Calculated properties

B2 ruthenium monoaluminide (space group #221), shear strain of +3% between the [110] and [001] directions / PBEsol / average nearest-neighbour interatomic distance: 2.541 angstrom / min. Ru–1NN distance: 2.541 angstrom / longest center-to-vertex distance in the Ru coordination polyhedron: 2.613 angstrom
layered LiCoO2 (space group R-3m), +2.4% biaxial strain in the (0001) plane, other dimensions held / PBEsol / average nearest-neighbour interatomic distance: 1.979 angstrom / min. Co–1NN distance: 1.930 angstrom / longest center-to-vertex distance in the Co coordination polyhedron: 1.930 angstrom
Ag1 Al3 (space group #139), constrained to the CuAl₃ lattice / PBEsol / average nearest-neighbour interatomic distance: 2.756 angstrom / Ag-site bond length averaged over the 12 nearest neighbours: 2.756 angstrom
α-Ta2C (space group P-3m1), -3.6% biaxial strain in the (0001) plane, other dimensions held / PBEsol / average nearest-neighbour interatomic distance: 2.135 angstrom / min. C–1NN distance: 2.135 angstrom / longest center-to-vertex distance in the C coordination polyhedron: 2.135 angstrom
ScPt2 (space group Fd-3m), on the lattice of ScNi2 / PBEsol / average nearest-neighbour interatomic distance: 2.547 angstrom / Pt-site bond length averaged over the 6 nearest neighbours: 2.409 angstrom
Al2 C2 Ta3 Ti1 (space group #156), constrained to the TiW₃Al₂C₂ lattice / PBEsol / average nearest-neighbour interatomic distance: 2.271 angstrom / Ta-site bond length averaged over the 3 nearest neighbours: 2.137 angstrom
2H graphite (carbon), +1% biaxial strain in (0001), no Poisson relaxation / rev-vdW-DF2 / average nearest-neighbour interatomic distance: 1.437 angstrom / min. C–1NN distance: 1.437 angstrom / longest center-to-vertex distance in the C coordination polyhedron: 1.437 angstrom
C1 Hf1 O1 Zr1 (space group #123), constrained to the HfZrCN lattice / PBEsol / average nearest-neighbour interatomic distance: 2.290 angstrom / O-site bond length averaged over the 6 nearest neighbours: 2.292 angstrom